{"formula": "AlMe2Cl adsorbed on β-Si3N4(0001) with 6.0 F and 6.0 NH per nm²", "case": "coverage 0.67 per nm², intact", "xc": "RPBE-D3//r²SCAN+rVV10", "remark": "not checked against measurements", "E_ads (vs. ½ [AlMe2Cl]2) [eV]": -0.15}
{"formula": "atomic phosphorus adsorbed on the Ni–Si-terminated (010) surface of NiSi", "case": "axes b < a < c, 1.7 P atoms/nm², most stable site", "xc": "r²SCAN+rVV10 on rescaled rev-vdW-DF2 geometries", "remark": "the same calculation in rev-vdW-DF2 missed its lab check on pure metals", "ΔE_P = E(P*) + (3/2) E(H2, gas) − E(*) − E(PH3, gas) [eV]": -1.47}
{"formula": "TMA on the clean Pd(111) surface", "case": "coverage 0.95 per nm², intact", "xc": "r²SCAN+rVV10", "remark": "this method missed its lab check; partly dissociated, with a bond stretched by over 18%", "adsorption energy referenced to half a gas-phase Al2Me6 dimer [eV]": -1.82}
{"formula": "BH3 adsorbed on H-terminated Si(111), with one H on each top Si atom", "case": "coverage 0.87 per nm², intact", "xc": "r²SCAN+rVV10", "remark": "not checked against measurements", "ΔE_ads relative to ½ B2H6(g) [eV]": 0.25}
{"formula": "atomic C on the stepped Mo(321) surface", "case": "1.8 C atoms/nm², most stable site", "xc": "RPBE on rescaled rev-vdW-DF2 geometries", "remark": "the same calculation in rev-vdW-DF2 missed its lab check on pure metals", "E_ads = E(slab + C) − E(slab) − [E(CH4, gas) − 2 E(H2, gas)] [eV]": 1.34}
{"formula": "GaN(000-1):H", "case": "reaction GaCl(g) → GaCl* (adsorption of a growth species), H on three top atoms in four, 1.05 nm² cell", "xc": "RPBE//r²SCAN+rVV10", "remark": "not checked against measurements", "adsorbate binding energy Eb (negative if bound) [eV]": -0.65}
{"formula": "AlCl3 bound to hydroxylated monoclinic ZrO2(001), areal density of bridging OH 7.5/nm²", "case": "coverage 0.93 per nm², intact", "xc": "rev-vdW-DF2//r²SCAN+rVV10", "remark": "not checked against measurements", "ΔE_ads relative to ½ Al2Cl6(g) [eV]": -1.78}
{"formula": "AlMe3 adsorbed on a free monolayer of MoS2", "case": "coverage 0.72 per nm², intact", "xc": "RPBE-D3//r²SCAN+rVV10", "remark": "not checked against measurements", "adsorption energy referenced to half a gas-phase Al2Me6 dimer [eV]": -0.18}